{"formula": "monoclinic CsPd(SO₄)₂", "sg": "C2/m, #12", "xc": "r2SCAN shifted to the HSE06 gap", "real part of the refractive index at 589 nm with the electric field 40° off the a axis": 1.83, "refractive index n for 589 nm light polarised at 36° to the c axis": 2.02, "nb(589 nm)": 2.05}
{"formula": "monoclinic ordered CaHf₀.₅Ti₀.₅O₃", "sg": "P2₁/c, #14", "xc": "r2SCAN shifted to the HSE06 gap", "refractive index (589 nm, nearly ⊥ ab plane)": 2.13, "real part of the refractive index at 589 nm with the electric field 8° off the a axis": 2.13, "nb(589 nm)": 2.14}
{"formula": "AlMoO4", "sg": "Cmmm", "xc": "r2SCAN+U shifted to the HSE06 gap", "a-axis refractive index at 589 nm": 2.82, "nb(589 nm)": 2.33, "nc(589 nm)": 2.60}
{"formula": "monoclinic Sr₃In₂P₄", "sg": "C2/c, #15", "xc": "r2SCAN+rVV10 shifted to the HSE06 gap", "refractive index n for 589 nm light polarised at 42° to the c axis": 3.18, "real part of the refractive index at 589 nm with the electric field 40° off the a axis": 3.36, "nb(589 nm)": 3.48}